compound & case & method & remark & lower limit of log10 of the uptake rate on CoSi2(111) over that on SiO2 at 150 °C & lower limit of log10 of the uptake rate on CoSi2(111) over that on SiO2 at 250 °C & lower limit of log10 of the uptake rate on CoSi2(111) over that on SiO2 at 350 °C & upper bound on log10(r_CoSi2(111)/r_SiO2) at 150 °C & upper bound on log10(r_CoSi2(111)/r_SiO2) at 250 °C & upper bound on log10(r_CoSi2(111)/r_SiO2) at 350 °C \\
\hline
bare CoSi2(111), ending in a Si-Co-Si trilayer versus amorphous SiO2 with 4.1 OH per nm² & initial uptake of RuO4 with no inhibitor, precursor partial pressure 10 Pa & transition-state theory on optB88-vdW//r2SCAN+rVV10 (no better than guessing on published processes) & r2SCAN+rVV10 missed its lab check on sticking probabilities; first steps on ideal surfaces, not a film's selectivity; one patch of a glass that a learned potential made; the limits are for a further step that takes 1 s or no time; the slab has a lower form; this approach missed its lab check on selectivity; uptake on CoSi2(111) may be too high & 10.1 & 9.0 & 8.2 & 22.2 & 21.1 & 20.3 \\